First-principles data

amorphous InGaZnO4 of low density (5.24 g/cm³), In atom (bonded to 5 O at 2.00 to 2.64 Å), defect-free, quenched sample 3 by HSE06 on r2SCAN geometries (remark: such values missed their lab check, which had only other elements; a learned potential made the glass) → quadrupole coupling C_Q of ¹¹⁵In 376 MHz
amorphous In-Ga-Zn oxide (In:Ga:Zn = 1:4:1), In atom (bonded to 4 O and 1 H; to 5 O without the defect; 1.90 Å from the defect) at an O vacancy holding one H (charge +1; as H on metal; the missing O was bonded to 1 In and 2 Ga; nearest metals Zn at 2.0 Å, In at 2.3 Å, Ga at 2.7 Å, Ga at 3.1 Å and Ga at 3.4 Å) by LAK on r2SCAN geometries (remark: such values missed their lab check, which had only other elements; a learned potential made the glass; includes a lasting rearrangement of the glass) → quadrupole coupling C_Q of ¹¹⁵In -95 MHz
amorphous In-Ga oxide (In:Ga = 1:1), In atom (bonded to 6 O at 2.05 to 2.25 Å), defect-free, quenched sample 1 by r2SCAN (remark: such values missed their lab check, which had only other elements; a learned potential made the glass) → quadrupole coupling C_Q of ¹¹⁵In -251 MHz, field-gradient asymmetry η 0.26
a-In-Zn-O (cation ratio In:Zn = 1:2), In atom (bonded to 6 O at 2.14 to 2.27 Å) (the higher in coupling of 2 such), melt-quench model no. 2, without defects by r2SCAN with semicore states (remark: such values missed their lab check, which had only other elements; a learned potential made the glass) → quadrupole coupling C_Q of ¹¹⁵In 121 MHz